* borosilicate glass with four B to 15 Si (modelled as Si30B8O72), reaction B-O + HCl → B-Cl + H-O of one molecule with one B-O bond, at one 1.36 Å bond picked for a low transition state, with the attacked B bonded to 3 O, and the leaving O to 1 B and 1 Si at an angle of 138° to the bond, at the transition state: r2SCAN+rVV10 (remark: the glass is a bond-switching model; the attacked bond doesn't fully break) imaginary wavenumber with the rest of the glass held still 616 cm-1, distance from the attacked B to the leaving O 1.50 Å, distance from the attacked B to the molecule's Cl 2.33 Å, distance from the molecule's Cl to the transferred H 1.68 Å, distance from the leaving O to the transferred H 1.12 Å
* 4H-silicon carbide (P6₃mc, no. 186), aluminum-magnesium pair (Al_Si–Mg_Si), 4H polytype, charge -1, spin 1, on the hexagonal site of Si and the quasi-cubic site of Si, about Cs symmetry, nucleus: C with 3 Si at 1.82 to 1.84 Å and 1 Mg at 2.08 Å, 3.4 Å from the atom with the most spin, mean of 2 alike: r2SCAN on HSE06 geometries (remark: in a test radical the isotropic part was over 25% off the all-electron value) isotropic ¹³C hyperfine coupling a 9.22 MHz, axial ¹³C hyperfine coupling b (A∥ = a + 2b) 5.40 MHz
* LaF₃(0001), reaction La(OH)* + F* + H2O(g) → La(OH)2* + HF(g) at a top La atom (originally bonded to 9 F), 1.33 nm² cell: HSE06-D3(BJ)//r2SCAN+rVV10 (remark: not checked against measurements) reaction energy of the ligand's uptake 0.56 eV
* gas-phase abstraction Rh(EtCp)(cod) + OH → Rh(cyclo[C(CHCH3)CHCHCHCH])(cod) + H2O, cod: 1,5-cyclooctadiene: transition-state theory with Eckart tunneling on ωB97M-V//ωB97X-D3(BJ) (remark: not checked against measurements; overstated, as the saddle lies below the reactants) log10 of the rate constant in cm³ molecule⁻¹ s⁻¹ (100 °C, high-pressure limit) -10.2, log10 of the rate constant in cm³ molecule⁻¹ s⁻¹ (200 °C, high-pressure limit) -10.7, log10 of the rate constant in cm³ molecule⁻¹ s⁻¹ (300 °C, high-pressure limit) -11.1, log10 of the rate constant in cm³ molecule⁻¹ s⁻¹ (400 °C, high-pressure limit) -11.3
* TiF₄ on Al-terminated γ-TiAl(110) with 8.8 H nm⁻² preadsorbed, 1.37 nm² cell: rev-vdW-DF2 shortest bond from adsorbate Ti to surface Ti 2.73 Å, shortest bond from adsorbate Ti to surface Al 2.76 Å, shortest bond from adsorbate F to surface Al 1.84 Å, longest Ti-F bond length within the adsorbate 2.01 Å
* F-decorated V_N near the interface between SiO₂ and the polar GaN surfaces, 3.9 Å into the GaN from interface 1, the Ga face, (0001), of GaN against SiO2: DFT (r2SCAN) (remark: one site in one model; the same calculation in HSE06 missed its lab check) transition level above valence band of GaN (+2/0) 1.94 eV
* amorphous In-Ga-Zn oxide (In:Ga:Zn = 10:1:1), O atom (neighbours In at 2.06 Å (which has 5 O), In at 2.10 Å (5 O), In at 2.17 Å (5 O); 2.54 Å from the defect) at an O vacancy (charge 0; the missing O was bonded to 3 In and 1 Ga; nearest metals Ga at 1.5 Å, In at 2.2 Å, In at 2.2 Å, In at 2.8 Å and In at 3.6 Å): r2SCAN with half a core hole (remark: such values missed their lab check; a learned potential made the glass; the structure isn't a minimum in HSE06; includes a lasting rearrangement of the glass) shift of the onset of the O K-edge absorption (relative to the same atom without the defect) -0.05 eV, shift of the centroid of the O K-edge absorption (relative to the same atom without the defect) -0.34 eV
* amorphous phase of In-Ga-Zn-O with 5:1:6 cation stoichiometry, Zn atom (bonded to 3 O and 1 H; to 4 O without the defect; 1.98 Å from the defect) at an O vacancy holding two H (charge +2; as one H on metal and a hydroxyl; the missing O was bonded to 4 Zn; nearest metals Zn at 1.9 Å, Zn at 1.9 Å, Zn at 2.0 Å, Zn at 2.0 Å and Ga at 3.6 Å): HSE06 on r2SCAN geometries (remark: such values missed their lab check; a learned potential made the glass) quadrupole coupling C_Q of ⁶⁷Zn 31.3 MHz
* one H2 molecule on free-standing pristine monolayer 1H-WSe2: r2SCAN+rVV10 (remark: r2SCAN+rVV10 missed its lab check on the few such cases measured) adsorption energy (in its physisorption well, negative if bound) -0.034 eV
* amorphous Ga-Zn oxide (Ga:Zn = 5:1), Ga atom (bonded to 4 O; 3.46 Å from the defect) at an O vacancy holding one H (charge +1; as H on metal; the missing O was bonded to 3 Ga; nearest metals Ga at 1.8 Å, Ga at 2.1 Å, Ga at 2.9 Å, Ga at 3.1 Å and Ga at 3.7 Å): HSE06 on r2SCAN geometries (remark: such values missed their lab check; a learned potential made the glass; includes a lasting rearrangement of the glass) quadrupole coupling C_Q of ⁷¹Ga 17.2 MHz
* rearranged form of bare β-Ga2O3(010), then modified (O replaced by 2 Cl: 0.7 per nm²), recoil ejection of Cl from the surface, kick along the outward normal to the Cl atom, which has 2 Cl-Ga bonds to the surface and is outermost, 1.37 nm² cell at 0 K: RPBE on r2SCAN geometries (remark: not checked against measurements) frozen-atom removal energy (to take neutral Cl far away with every atom frozen) 4.12 eV
* gaseous ZrH2, name: zirconium dihydride: binary-encounter-Bethe (BEB) theory on G0W0 levels//ωB97X-D3(BJ) (remark: not checked against measurements) total electron-impact ionization cross section at 50 eV 7.71 Å², total electron-impact ionization cross section at 70 eV 7.52 Å², total electron-impact ionization cross section at 100 eV 6.90 Å², total electron-impact ionization cross section at 200 eV 5.09 Å², total electron-impact ionization cross section at 500 eV 2.85 Å², total electron-impact ionization cross section at 1000 eV 1.69 Å²
* α-cristobalite SiO₂(101) surface with 4.9 single silanol groups per nm², C atom (in a molecule with no bond to the surface; bonded to 3 H and C; one of 6 alike) of intact adsorbed Mo(NtBu)2(NMe2)2, coverage 0.61 per nm²: r2SCAN ΔSCF on r2SCAN+rVV10 geometries (remark: not checked against measurements) core-level C 1s binding-energy shift (relative to C bonded to 3 H and C in gaseous Mo(NtBu)2(NMe2)2) 0.59 eV, initial-state part of the C 1s shift (relative to C bonded to 3 H and C in gaseous Mo(NtBu)2(NMe2)2) 1.04 eV, final-state (screening) part of the C 1s shift (relative to C bonded to 3 H and C in gaseous Mo(NtBu)2(NMe2)2) -0.45 eV
* reaction between surface-bound Ta(CH₃O)₃(NH₂) and one hydrogen adatom to give Ta(CH₃O)₂(NH₂) and CH₃OH, both adsorbed, on the N-terminated (101̄1) face of epsilon-phase TaN: rev-vdW-DF2 (remark: this method puts whole depositions too far uphill) reaction energy (each species adsorbed separately) 1.53 eV
* Si–Si bond scission by HF₂⁻ in water for the silicon model cluster Si(SiH₃)F₂–SiH₃, no further explicit waters, etchant at 1 mol/L, associative path: PBE0-D3(BJ)/SMD//B3LYP-D4 (remark: this method missed its lab check; with so few waters the separated reactants lie too high, so the etchant seems too reactive) Gibbs energy of the reactant complex relative to the separated reactants (25 °C) 25.4 kJ/mol, Gibbs energy of the intermediate relative to the separated reactants (adduct, 25 °C) -7.7 kJ/mol, Gibbs energy of the second transition state relative to the separated reactants (Si-Si breaks and H transfer, 25 °C) 50.6 kJ/mol, Gibbs energy of the product complex relative to the separated reactants (25 °C) -130.3 kJ/mol
* wurtzite aluminum nitride (P6₃mc, no. 186), iridium on the aluminum site, charge -1, 3 unpaired electrons, no free-carrier scattering, 1e20 defects/cm³, averaged over directions: PBEsol (partly with r2SCAN force constants) + T-matrix and Boltzmann transport (remark: the same calculation in r2SCAN missed its lab check on dopants that give free carriers; leaves out scattering by the defect's spin or reorientation) lattice thermal conductivity at 300 K (with only the defect's mass change) 111 W/(m K)
* rock salt Zn0.67Mg0.33O with S on 2.08% of the anion sites, stress-free, one quasi-random Zn32Mg16O47S cell: DFT (r2SCAN) (remark: not checked against measurements) lattice constant a 4.268 Å
* clean ZrN(100) surface after uptake of 14.3 Br atoms/nm², 0.84 nm² cell: r2SCAN+rVV10 (remark: a rebuilt layer, which a real surface needn't reach; its electronic state is in doubt) work function 5.24 eV, change in work function from the unmodified surface 2.95 eV
* bare monoclinic HfO2(-111), O atom (bonded to C, and to Hf of the surface) of intact adsorbed EtCOOH, coverage 0.76 per nm²: HSE06 ΔSCF on r2SCAN+rVV10 geometries (remark: its lab check passed, but had no case like this; at best metastable, as a reacted form is lower; a bond of the surface opens) core-level O 1s binding energy (from the vacuum level of the adsorbate-free surface, calibrated to one measured line) 536.37 eV, core-level O 1s binding-energy shift (relative to the substrate's own line) 0.89 eV
* perovskite SrZrO3 with 2 N for O and 1 O vacancy in 8 formula units, lowest arrangement found, stress-free, space group P1, pseudocubic axes a ≤ b ≤ c: DFT (PBEsol) (remark: not checked against measurements) lattice constant a 4.085 Å, lattice constant b 4.100 Å, lattice constant c 4.114 Å, volume per formula unit 68.91 Å³, mean bond angle at the anions that join octahedra 156.0 degrees, largest deviation of a cell angle from 90° 0.4 degrees
* atomic nitrogen adsorbed on rhodium (211) with NH preadsorbed at 9.4 per nm², 1.07 nm² cell: optB88-vdW//rev-vdW-DF2 (remark: the same calculation in rev-vdW-DF2 missed its lab check on clean surfaces; the layer rearranges into a higher form than its reference, and a lower one may exist) formation energy (against NH3(g) and H2(g)) 1.68 eV, change in adsorption energy from the clean surface (positive if weaker) 1.49 eV
* rutile germania, tungsten on the germanium site, charge +1, spin 1/2, about D2h symmetry: hybrid DFT (HSE06) net spin on all the Ge atoms 0.07 electrons, net spin on all the O atoms 0.18 electrons, net spin on all the W atoms 0.75 electrons
* SiHCl₂* on CH₂CHCH₂-precovered Ni-terminated δ-Ni₂Si(100) (cell axes ordered b < a < c, 2.9 CH₂CHCH₂ per nm²), 1.05 nm² cell: rev-vdW-DF2 net Bader charge on the adsorbate -0.16 e, work function change on adsorption 0.53 eV, highest harmonic wavenumber of the adsorbate 2101 cm-1
* CH2 adsorbed on Si-terminated PtSi(011) (axes b < a < c) precovered with 3.8 CH3 per nm², 1.58 nm² cell: rev-vdW-DF2 (remark: this method missed its lab check on clean surfaces; an adsorbed state may be short-lived) change in adsorption energy from the clean surface (positive if weaker) -0.05 eV